Simulation summary

r²SCAN predicts that the (001) surface of Y2IrSi2 (C2/m) (ending in Y over Si) has a tensile surface stress averaged over directions of 1.3 N/m. r²SCAN predicts that a bcc lanthanum(100) slab (La-terminated, with La beneath) has a tensile surface stress averaged over directions of 2.4 N/m. r²SCAN predicts that an orthorhombic Y$_3$Ga$_9$Al$_2$(100) slab (Immm, #71) (Y$_3$Ga$_9$Al$_2$-terminated, with Y$_3$Ga$_9$Al$_2$ beneath) has a tensile surface stress averaged over directions of 2.8 N/m. r²SCAN gives the (100) surface of LaTa3O9 (C2/m) (ending in half a plane of O over 2 O and Ta) a tensile surface stress averaged over directions of 0.1 N/m. r²SCAN gives a rhombohedral Sc$_4$RhPt$_2$Zn(0001) slab (R-3m, #166) (terminated by half a plane of Zn, with Sc beneath) a tensile surface stress averaged over directions of 1.9 N/m. r²SCAN predicts that a rhombohedral HfNbC$_2$(0001) slab (R-3m, #166) (terminated by half a plane of Nb, with C beneath) has a tensile surface stress averaged over directions of -1.5 N/m. r²SCAN predicts that the (010) surface of Cr2C (Pnnm) (ending in Cr over C) has a tensile surface stress averaged over directions of 1.6 N/m. r²SCAN gives a hexagonal plutonium trihydride(0001) slab (P6$_3$/mmc, #194) (H-terminated, with PuH beneath) a tensile surface stress averaged over directions of 0.9 N/m. r²SCAN gives the (10-10) facet of trigonal Hf$_2$S (dihafnium sulfide) (P-3m1, #164) (terminated by half a plane of S, with Hf beneath) a tensile surface stress averaged over directions of 2.5 N/m. r²SCAN gives a tetragonal Ca$_2$GeB$_2$O$_7$(100) slab (P-42$_1$m, #113) (O-terminated, with Ca beneath) a tensile surface stress averaged over directions of -0.8 N/m. r²SCAN predicts that a tetragonal sodium thiophosphate(001) slab (terminated by 2 S, with Na beneath) has a tensile surface stress averaged over directions of 0.8 N/m. r2SCAN+U gives a tetragonal Ba$_3$Mo$_2$O$_7$(105) slab (I4/mmm, #139) (O-terminated, with half a plane of O, O and Ba beneath) a tensile surface stress averaged over directions of 0.3 N/m. r²SCAN predicts that a monoclinic Sc$_2$CoSi$_2$(010) slab (C2/m, #12) (Sc$_2$CoSi$_2$-terminated, with Sc$_2$CoSi$_2$ beneath) has a tensile surface stress averaged over directions of 1.1 N/m. r2SCAN+rVV10 gives a monoclinic Y$_4$As$_2$TeSe(001) slab (P2/m, #10) (terminated by half a plane of TeSe, with 2 Y beneath) a tensile surface stress averaged over directions of 0.7 N/m. r²SCAN predicts that the (100) surface of Ba5Sr4In4 (I4/m) (ending in half a plane of Ba over BaSrIn) has a tensile surface stress averaged over directions of 0.3 N/m. r²SCAN predicts that an orthorhombic TiBi$_2$(001) slab (Fddd, #70) (terminated by half a plane of Bi, with Bi beneath) has a tensile surface stress averaged over directions of 2.3 N/m. r²SCAN predicts that a monoclinic OsSbS(001) slab (P2$_1$/c, #14) (Sb-terminated, with S beneath) has a tensile surface stress averaged over directions of 0.2 N/m. r²SCAN gives the (121) surface of SmNiO3 (Pnma) (ending in 4 O over O) a tensile surface stress averaged over directions of 2.2 N/m. r²SCAN predicts that a hexagonal Ti$_2$GeN(10-11) slab (P6$_3$/mmc, #194) (terminated by half a plane of N, with Ge beneath) has a tensile surface stress averaged over directions of 2.1 N/m. r²SCAN gives an orthorhombic V$_4$SiC$_2$(130) slab (Cmcm, #63) (Si-terminated, with V beneath) a tensile surface stress averaged over directions of 3.5 N/m. r²SCAN predicts that a hexagonal YAuSn(10-10) slab (P6$_3$mc, #186) (AuSn-terminated, with 2 Y beneath) has a tensile surface stress averaged over directions of 1.2 N/m. r²SCAN predicts that the (001) surface of V5Se4 (C2/m) (ending in Se over V) has a tensile surface stress averaged over directions of 0.0 N/m. r²SCAN gives a (10-1)-oriented surface of barium hexahydroxocuprate(II) (Ba₂Cu(OH)₆) (P2₁/c, monoclinic) (terminated by H over O) a tensile surface stress averaged over directions of 0.0 N/m. r2SCAN+rVV10 gives the (001) facet of Cu₂HgSnTe₂Se₂ (No. 5) (terminated by a half layer of Hg over Te) a tensile surface stress averaged over directions of 0.3 N/m. r²SCAN predicts that a tetragonal Mg$_4$RhCu(110) slab (I422, #97) (terminated by half a plane of Mg, with Mg beneath) has a tensile surface stress averaged over directions of 0.5 N/m. r²SCAN predicts that a tetragonal Hf$_4$CuP(101) slab (P4/mcc, #124) (terminated by 2 Hf, with CuP beneath) has a tensile surface stress averaged over directions of 2.3 N/m. r²SCAN predicts that the (10-10) surface of alpha-MnAs (P63/mmc) (ending in As over 2 Mn) has a tensile surface stress averaged over directions of 0.7 N/m. r2SCAN+rVV10 gives an orthorhombic Cd$_4$Te$_3$S(010) slab (Pmn2$_1$, #31) (Cd-terminated, with Te beneath) a tensile surface stress averaged over directions of 0.0 N/m. r2SCAN+rVV10 gives the (110) facet of tetragonal PbSe$_2$ (lead diselenide) (I4/mcm, #140) (terminated by half a plane of Pb, with Se beneath) a tensile surface stress averaged over directions of 0.2 N/m. r²SCAN predicts that a rhombohedral AgRuF$_6$(01-12) slab (R-3, #148) (F-terminated, with 2 F beneath) has a tensile surface stress averaged over directions of 0.2 N/m. r2SCAN+rVV10 gives a tetragonal MgHg$_2$CdS$_4$(102) slab (I-42m, #121) (MgHg$_2$CdS$_4$-terminated, with MgHg$_2$CdS$_4$ beneath) a tensile surface stress averaged over directions of 0.2 N/m. r2SCAN+rVV10 gives a monoclinic BiN$_2$F$_3$(012) slab (P2$_1$/m, #11) (Bi-terminated, with NF beneath) a tensile surface stress averaged over directions of -0.1 N/m.